DFT results

According to ωB97M-V/C-PCM//B3LYP-D4, the aqueous cleavage of the Si-O bond of SiF2-O in the ring SiF2O(SiH2O)2 (a cluster model of strained SiO2) by HF with H3O⁺ (3 further explicit waters, etchant at 1 mol/L, its parts already together, associative path) (remark: this method missed its lab check) has an effective activation Gibbs energy at 25 °C (maximum rise above the lowest preceding minimum, reactants included) of 84.2 kJ/mol and a base-10 logarithm of the per-bond Eyring rate in s⁻¹ at 25 °C and a pre-associated etchant concentration of 1 mol L⁻¹ of -2.0.

At the HSE06+rVV10 on r2SCAN+rVV10 geometries level, Y adatom on free-standing 1H-MoS₂ monolayer with a θ = 21.8° 5-7 tilt GB featuring Mo-Mo bonds (remark: the same calculation in r2SCAN+rVV10 missed its lab check) shows an Eb at the lowest-energy site, relative to the free atom (positive = bound) of 7.09 eV, an ETS − E_free atom for penetration through the sheet of -3.12 eV, a ΔE_min (ref. adatom on pristine sheet) of -4.50 eV and a transition-state energy of through-layer migration, adatom on the pristine layer as reference of -0.53 eV.

According to HSE, monoclinic (P21/c) HfO2 with Dy on 18.8% of the cation sites and compensating vacancies on 4.69% of the O sites (stress-free, one quasi-random Hf26Dy6O61 cell) has an average low-frequency dielectric constant at constant strain of 16.6, a smallest principal component of the clamped static dielectric tensor of 14.9, a second-largest principal static permittivity at constant strain of 17.0 and an ε_max^S (static, largest principal value) of 17.9.

According to transition-state theory on rev-vdW-DF2//r2SCAN+rVV10, the reaction Hf(NMe2)4 → Hf(NMe2)3* + NMe2* (Hf(NMe2)4 = tetrakis(dimethylamido)hafnium) at a full inhibitor layer of C6H6 (bound by C6H6 → C6H6*; 2.5 per nm²), less one molecule per cell, on bare Ru(0001) (1.57 nm² cell, gas at 10 Pa) (remark: not checked against measurements; the inhibitors move aside, over an unknown barrier; the product can fall back, so it assumes a further step that takes 1 s; with estimated vibrations) has a log₁₀ of the net reaction rate per surface site (s⁻¹) at 150 °C, side reactions ignored of -9.7, a log₁₀ of the net reaction rate per surface site (s⁻¹) at 250 °C, side reactions ignored of -11.7 and a log₁₀ of the net reaction rate per surface site (s⁻¹) at 350 °C, side reactions ignored of -13.0.

According to PBEsol on rescaled r2SCAN geometries, B at a vacancy trap on the Al sublattice of hexagonal Ti₂AlC [#194] (B uptake from B₂H₆ with H₂ evolution, at a site bordered by 4 Al and 4 Ti, counting the cost of creating the vacancy by moving one Al to its elemental phase) (remark: not checked against measurements) has a solution energy E_sol excluding zero-point energy of 2.46 eV and a ΔE_sol (with r2SCAN ZPE correction) of 2.07 eV.

At the ωB97M-V//ωB97X-D3(BJ) level, gaseous ZnMe(O2CH) (name: (formato)(methyl)zinc) shows a proportion of C 2p character in the vertically ionised molecular orbital of 62 %, a proportion of O 2p character in the vertically ionised molecular orbital of 16 %, a proportion of Zn 4s character in the vertically ionised molecular orbital of 8 %, a proportion of H 1s character in the vertically ionised molecular orbital of 6 %, a hole-orbital weight outside the occupied free-atom shells (vertical ionization) of 5 % and a hole-orbital RMS radius (vertical ionisation) of 1.9 angstrom.

At the optB88-vdW//rev-vdW-DF2 level, CH₃CH* + O* → CH₃C* + OH* on Mo(321) (remark: the same calculation in rev-vdW-DF2 missed its lab check) shows an ETS − EIS, with the reactants adsorbed separately as the initial state of 1.02 eV.

According to r2SCAN-D4/SMD//B3LYP-D4, the aqueous etch step in which H2O cleaves the Ge-Ge bond of Ge(GeH₃)(OH)₂-GeH₃ (cluster model of Ge) with assistance from NH₃ (microsolvated by 3 extra waters, 1 mol/L etchant, associative route) (remark: this method missed its lab check; ωB97M-V's barriers for Ge and SiGe are far above those from measured etch rates) has an effective activation Gibbs energy at 25 °C (maximum rise above the lowest preceding minimum, reactants included) of 85.0 kJ/mol and a log10(k_Eyring/s⁻¹) per bond at 25 °C with 1 mol/L etchant of -2.1.